tetragonal La2SbO2 (I4/mmm) | r²SCAN | DOS near E_F (about ±0.2 eV) 0.169 states/eV per atom
rhombohedral NbSn2S6 (R-3) | HSE06+D3(BJ) | DOS near E_F (about ±0.2 eV) 0.212 states/eV per atom
ScHfNi, (001) slab, about 8 Å thick (on the ordered crystal's own axes), with Si for the outermost Sc | HSE (remark: doubtful: the average over energy may be far from the value at the Fermi level itself, and can even change the other way) | DOS near E_F (about ±0.2 eV) 0.575 states/eV per atom
monoclinic ZrVSe4 (P2/m), 2D form, 1 layer | TM | DOS near E_F (about ±0.2 eV) 0.355 states/eV per atom | spin polarization around the Fermi energy 72.83 % | maximum site-projected spin moment 1.298 μ_B
FeCo3Pd2 (P-3m1) | GGA-PBEsol | DOS near E_F (about ±0.2 eV) 1.103 states/eV per atom | spin polarization around the Fermi energy -70.10 % | maximum site-projected spin moment 2.580 μ_B
rhombohedral Ag6Cu (R-3m), (11-20) surface, 5.7 Å film | r²SCAN | DOS near E_F (about ±0.2 eV) 0.328 states/eV per atom
HfZr3CN3 (P4mm), (110) surface, 9.1 Å film | HSE | DOS near E_F (about ±0.2 eV) 0.211 states/eV per atom
tetragonal Ir4Zn5 (I4/mmm), (110) surface, 22.5 Å film | HSE | DOS near E_F (about ±0.2 eV) 0.485 states/eV per atom